DFT results

| Formula | Case | Theory | Remark | Result |
|---|---|---|---|---|
| amorphous GeS2 | reaction Ge-S + H2S → Ge-SH + H-S of one molecule with one Ge-S bond, at one 2.22 Å bond picked as typical, with the attacked Ge bonded to 4 S, and the leaving S to 2 Ge at an angle of 106° to the bond | transition-state theory on r²SCAN+rVV10 | not checked against measurements; a learned potential made the glass; no tunnelling or back reaction | log10(A/s⁻¹) at 900 °C (ZPE term included in A) 12.7 |
| amorphous phase of Zn2SiO4 | reaction Si-O + H2 → Si-H + H-O of one molecule with one Si-O bond, one scissile bond (1.6 Å, chosen for a low TS), attacked Si center bound to 4 O, leaving-group O to 1 Si and 1 Zn at 109° to the scissile bond | transition-state theory on r²SCAN+rVV10 | not checked against measurements; a learned potential made the glass; reducing the cations instead may be far more favourable; the highest of 2 saddles; includes the molecule's move from another atom, where it may react more easily; rough, as the saddle's unstable mode wasn't resolved; a higher saddle may lie on the way; no tunnelling or back reaction | log10(A/s⁻¹) at 25 °C (ZPE term included in A) 12.6; log10(A/s⁻¹) at 400 °C (ZPE term included in A) 12.5; log10(A/s⁻¹) at 900 °C (ZPE term included in A) 12.4 |
| amorphous phase of WO3 | reaction W-O + NH3 → W-NH2 + H-O of one molecule with one W-O bond, 1.69 Å W–O, a typical choice, attacked W with 6 O around it, leaving O with 1 W around it | transition-state theory on r²SCAN+rVV10 | not checked against measurements; a learned potential made the glass; other bonds change too; its cells are open ones, with large voids; includes the molecule's move from another atom, where it may react more easily; the attacked bond doesn't fully break; no tunnelling or back reaction | log10(A/s⁻¹) at 25 °C (ZPE term included in A) 15.1; log10(A/s⁻¹) at 400 °C (ZPE term included in A) 13.8; log10(A/s⁻¹) at 900 °C (ZPE term included in A) 13.5 |
| hydrogenated amorphous silicon carbonitride (SiCN:H) with 21% H (modelled as Si46N32C26H28) | reaction Si-C + H2 → Si-H + H-C of one molecule with one Si-C bond, at one 1.9 Å bond picked for a low product, with the attacked Si bonded to 2 N and 2 C, and the leaving C to 3 Si at angles of 110° and 117° to the bond | transition-state theory on r²SCAN+rVV10 | not checked against measurements; the glass is a bond-switching model; other bonds change too; no tunnelling or back reaction | log10(A/s⁻¹) at 25 °C (ZPE term included in A) 13.4; log10(A/s⁻¹) at 400 °C (ZPE term included in A) 13.2; log10(A/s⁻¹) at 900 °C (ZPE term included in A) 13.2 |
| amorphous phase of GeSe2 | reaction Se-Se + CH3OH → Se-OCH3 + H-Se of one molecule with one Se-Se bond, representative site, Se–Se bond 2.35 Å, attacked Se bound to 1 Se and 1 Ge, leaving Se bound to 1 Se and 1 Ge at 100° to the bond | transition-state theory on r²SCAN+rVV10 | not checked against measurements; a learned potential made the glass; the highest of 2 saddles; no tunnelling or back reaction | log10(A/s⁻¹) at 25 °C (ZPE term included in A) 14.7; log10 of the reaction rate constant k in s⁻¹ at 400 °C, starting from the molecular precursor state beside the bond -5.4; log₁₀ k_eff (effective rate per bond in s⁻¹, equilibrium with 1 bar gas, 400 °C) -10.2; log10(A/s⁻¹) at 400 °C (ZPE term included in A) 13.3; log10 of the reaction rate constant k in s⁻¹ at 900 °C, starting from the molecular precursor state beside the bond 2.2; log₁₀ k_eff (effective rate per bond in s⁻¹, equilibrium with 1 bar gas, 900 °C) -3.7 |
| a-SiC:H (42 at.% H, Si40C44H60) | reaction Si-H + CH3OH → Si-OCH3 + H2 of one molecule with one Si-H bond, one representative bond, length 1.48 Å, reacting Si center with 1 H and 3 C neighbors, departing H with 1 Si | transition-state theory on r²SCAN+rVV10 | not checked against measurements; the glass is a bond-switching model; no tunnelling or back reaction | log10(A/s⁻¹) at 900 °C (ZPE term included in A) 13.0 |
| amorphous phase of Si2N2O | reaction Si-O + H2S → Si-SH + H-O of one molecule with one Si-O bond, at one Si–O–Si bridge of 120° chosen for a low-energy transition state and product, scissile bond 1.63 Å, 3 O and 1 N around the attacked Si, 2 Si around the leaving O | transition-state theory on r²SCAN+rVV10 | not checked against measurements; a learned potential made the glass; the attacked bond doesn't fully break; no tunnelling or back reaction | log10(A/s⁻¹) at 25 °C (ZPE term included in A) 13.9; log10 of the reaction rate constant k in s⁻¹ at 400 °C, starting from the molecular precursor state beside the bond 8.9; log₁₀ k_eff (effective rate per bond in s⁻¹, equilibrium with 1 bar gas, 400 °C) -0.3; log10(A/s⁻¹) at 400 °C (ZPE term included in A) 13.2; log10 of the reaction rate constant k in s⁻¹ at 900 °C, starting from the molecular precursor state beside the bond 10.5; log₁₀ k_eff (effective rate per bond in s⁻¹, equilibrium with 1 bar gas, 900 °C) 2.0 |
| amorphous phase of La2Si2O7 | reaction La-O + CH3OH → La-OCH3 + H-O of one molecule with one La-O bond, for cleavage of one 2.16 Å bond chosen for its low transition- and final-state energies, with attack on La bound to 6 O and the leaving O bridging 3 La at 127° and 138° to the cleaved bond | transition-state theory on r²SCAN+rVV10 | not checked against measurements; a learned potential made the glass; other bonds change too; the attacked bond doesn't fully break; the starting state may be no true minimum; no tunnelling or back reaction | log10(A/s⁻¹) at 25 °C (ZPE term included in A) 13.8; log10(A/s⁻¹) at 400 °C (ZPE term included in A) 12.9; log10(A/s⁻¹) at 900 °C (ZPE term included in A) 12.6 |
| non-crystalline SiBCN with 8 atom % H (represented by Si28B24N54C8H10) | reaction Si-N + CH3OH → Si-OCH3 + H-N of one molecule with one Si-N bond, at one 1.77 Å bond picked for a low transition state, with the attacked Si bonded to 3 N and 1 C, and the leaving N to 1 H, 1 B and 1 Si at angles of 108° and 146° to the bond | transition-state theory on r²SCAN+rVV10 | not checked against measurements; the glass is a bond-switching model; other bonds change too; no tunnelling or back reaction | log10(A/s⁻¹) at 25 °C (ZPE term included in A) 12.9; log10(A/s⁻¹) at 400 °C (ZPE term included in A) 13.0; log10(A/s⁻¹) at 900 °C (ZPE term included in A) 13.0 |
| amorphous SiO2 of low density | reaction Si-O + HCl → Si-Cl + H-O of one molecule with one Si-O bond, at one 1.62 Å bond picked as typical, with the attacked Si bonded to 4 O, and the leaving O to 2 Si at an angle of 123° to the bond | transition-state theory on r²SCAN+rVV10 | not checked against measurements; the glass is a bond-switching model; rough, as the saddle's unstable mode wasn't resolved; no tunnelling or back reaction | log10(A/s⁻¹) at 25 °C (ZPE term included in A) 9.9; log10 of the reaction rate constant k in s⁻¹ at 400 °C, starting from the molecular precursor state beside the bond -5.7; log₁₀ k_eff (effective rate per bond in s⁻¹, equilibrium with 1 bar gas, 400 °C) -9.5; log10(A/s⁻¹) at 400 °C (ZPE term included in A) 10.5; log10 of the reaction rate constant k in s⁻¹ at 900 °C, starting from the molecular precursor state beside the bond 1.4; log₁₀ k_eff (effective rate per bond in s⁻¹, equilibrium with 1 bar gas, 900 °C) -3.2 |
| organosilicate glass (SiCOH) with 25% of its bridges as Si-CH2-Si (Si32C16O48H32 model) | reaction Si-O + H2S → Si-SH + H-O of one molecule with one Si-O bond, site selected as typical, Si–O distance 1.62 Å, first shell of 4 O for the attacked Si and 2 Si for the leaving O, Si–O–Si = 136° | transition-state theory on r²SCAN+rVV10 | not checked against measurements; the glass is a bond-switching model; leaves out any barrier to the bond's final parting; no tunnelling or back reaction | log10(A/s⁻¹) at 900 °C (ZPE term included in A) 12.4 |